First-principles data

With r²SCAN+rVV10, we obtain for the band of the antisymmetric C-H stretch of CH3 bonded to Si (6 modes per cell) at the reacting site after the step SiMe3(NMe2) → SiMe3* + NMe2* on unpassivated Ge(100) reconstructed into asymmetric dimers with p(2×2) periodicity (computational cell 1.3 nm² in area) (remark: not checked against measurements; the product may have lower forms) an infrared intensity (per cell, field normal to the surface) of 14 km/mol.
Calculations on the band of the Si-O stretch of OH bonded to Si (mixed with the bend of OH bonded to Si; motion of the slab's own bonds; the higher in wavenumber of 2 such; 2 modes per cell) at the reacting site before the step O-H* + (O)2MoCl3* → (O)3MoCl2* + HCl (earlier: MoCl5 binds at O-H and loses Cl as HCl, then the grafted group loses Cl as HCl to another O-H) on amorphous SiO2 slab bearing 4.1 OH per square nanometer of surface (computational cell 1.5 nm² in area) with rev-vdW-DF2 (remark: not checked against measurements; one small patch, and a learned potential made the glass) yield an infrared intensity (per cell, field normal to the surface) of 21 km/mol.
Calculations on the band of the symmetric C-H stretch of CH3 bonded to N (one mode per cell) at the reacting site after the step SiMe3(NMe2) → SiMe3* + NMe2* on bare β-Si3N4(0001) (1.5 nm² cell) with DFT (PBEsol) (remark: not checked against measurements; the product may have lower forms) yield an infrared intensity (per cell, field normal to the surface) of 53 km/mol.
Calculations on the band of the Ru-C stretch of CH bonded to two C and Ru (mixed with the skeletal bend at CH bonded to two C and Ru; one mode per cell) at the reacting site after the step RuCp2 → Ru(C5H5)* + C5H5* on Ir(111)-(2×2)-O (fcc hollow, 1/4 ML) (computational cell 1.0 nm² in area) with rev-vdW-DF2 (remark: not checked against measurements; the product may have lower forms) yield an infrared intensity (per cell, field normal to the surface) of 0.0 km/mol.
With DFT (PBEsol), we obtain for the band of the bend of CH bonded to two C and W (the 6th highest in wavenumber of 7 such; one mode per cell) at the reacting site after the step aniline → NHPh* + H* (aniline dissociates at a bond to H) on adsorbate-free W(110) (computational cell 1.1 nm² in area) (remark: not checked against measurements; the product may have lower forms) an infrared intensity (per cell, field normal to the surface) of 3.5 km/mol.
Calculations on the band of the Ge-H stretch of GeH bonded to three Si (one mode per cell) at the reacting site after the step Si-H* + Hf(NEtMe)4 → Si-Hf(NEtMe)3* + HNEtMe on hydrogen-terminated Si0.5Ge0.5(100) (2×1 reconstruction, one hydrogen atom at each end of every dimer) (computational cell 1.2 nm² in area) with DFT (PBEsol) (remark: not checked against measurements; one random arrangement of the alloy; the product may have lower forms; rough, from few k-points) yield an infrared intensity (per cell, summed over both in-plane directions) of 39 km/mol.
Calculations on the band of the torsion of CH3 bonded to Si (mixed with the skeletal bend at Si bonded to three C and O; 2 modes per cell) at the reacting site after the step O-H* + SiMe3(NMe2) → O-SiMe3* + HNMe2 on fully OH-covered Si-face 4H-SiC(0001) surface (one OH on each surface Si) (computational cell 1.0 nm² in area) with rev-vdW-DF2 (remark: not checked against measurements; an idealized termination; the product may have lower forms; less sure, as it couples to atoms that were held) yield an infrared intensity (per cell, field normal to the surface) of 1.4 km/mol.
With rev-vdW-DF2, we obtain for the band of the C-H stretch of CH3 bonded to Ru and Si (the 3rd highest in wavenumber of 3 such; one mode per cell) at the reacting site before the step Cl* + SiMe3* → SiMe3Cl (earlier: SiMe3Cl dissociates at its bond to Cl) on adsorbate-free Ru(0001) (computational cell 1.0 nm² in area) (remark: not checked against measurements) an infrared intensity (per cell, field normal to the surface) of 0.5 km/mol.
With DFT (PBEsol), we obtain for the band of the Hf-Cl stretch of Cl bonded to Hf (mixed with the La-O stretch of O bonded to Hf and two La; one mode per cell) at the reacting site after the step HfCl4 → HfCl3* + Cl* on bare hexagonal La2O3(0001) (computational cell 1.2 nm² in area) (remark: not checked against measurements; other bonds also changed, which the equation doesn't show; the product may have lower forms) an infrared intensity (per cell, field normal to the surface) of 52 km/mol.
Calculations on the band of the rock of CH2 bonded to two C (mixed with the rock of CH3 bonded to C; one mode per cell) at the reacting site after the step Si-H* + Ru(EtCp)(dmpd) → Si-Ru(EtCp)* + Hdmpd (dmpd = 2,4-dimethylpentadienyl) on H–Si(100)(2×1) with one Si–H bond per dimer atom (computational cell 1.2 nm² in area) with r²SCAN+rVV10 (remark: not checked against measurements; the product may have lower forms) yield an infrared intensity (per cell, field normal to the surface) of 0.6 km/mol.
With rev-vdW-DF2, we obtain for the band of the C-H stretch of CH bonded to two C and Mo (the higher in wavenumber of 2 such; 2 modes per cell) at the reacting site after the step aniline → NHPh* + H* (aniline dissociates at a bond to H) on adsorbate-free Mo(110) (computational cell 1.1 nm² in area) (remark: not checked against measurements; the product may have lower forms) an infrared intensity (per cell, field normal to the surface) of 0.4 km/mol.
Calculations on the band of the antisymmetric Si-C stretch of CH3 bonded to Si (mixed with the rock of CH3 bonded to Si; one mode per cell) at the reacting site after the step SiMe3Cl → SiMe3* + Cl* on pristine α-Al2O3(0001) (computational cell 1.4 nm² in area) with DFT (PBEsol) (remark: not checked against measurements; other bonds also changed, which the equation doesn't show; the product may have lower forms) yield an infrared intensity (per cell, field normal to the surface) of 0.1 km/mol.
With r²SCAN+rVV10, we obtain for the band of the symmetric Ni-Mo stretch of Mo bonded to Cl, three Ni and two O (mixed with the motion of the slab's own bonds; one mode per cell) at the reacting site after the step MoO2Cl2 → MoO2Cl* + Cl* on adsorbate-free Ni(111) (computational cell 0.8 nm² in area) (remark: not checked against measurements; the product may have lower forms) an infrared intensity (per cell, field normal to the surface) of 0.3 km/mol.
Calculations on the band of the bend of NH bonded to three Al (the highest in wavenumber of 3 such; one mode per cell) at the reacting site after the step N-H* + N-Hf(NH2)3* → (N)2Hf(NH2)2* + NH3 (earlier: HfCl4 binds at N-H and loses Cl as HCl, then NH3 replaces the grafted group's Cl with NH2, releasing HCl (three times)) on AlN(10-10), with one NH2 on each top Al and one H on each top N (0.9 nm² cell) with r²SCAN+rVV10 (remark: not checked against measurements; the product may have lower forms) yield an infrared intensity (per cell, field normal to the surface) of 0.0 km/mol.
With r²SCAN+rVV10, we obtain for the band of the antisymmetric Ru-C stretch of CH bonded to two C and Ru (2 modes per cell) at the reacting site after the step RuCp2 → Ru(C5H5)* + C5H5* on adsorbate-free Cu(111) (computational cell 0.9 nm² in area) (remark: not checked against measurements; the product may have lower forms) an infrared intensity (per cell, field normal to the surface) of 0.0 km/mol.
With r²SCAN+rVV10, we obtain for the band of the Ti-Cl stretch of Cl bonded to Ti (one mode per cell) at the reacting site after the step TiCl4 → TiCl3* + Cl* on adsorbate-free Rh(111) (computational cell 1.0 nm² in area) (remark: not checked against measurements; the product may have lower forms) an infrared intensity (per cell, field normal to the surface) of 30 km/mol.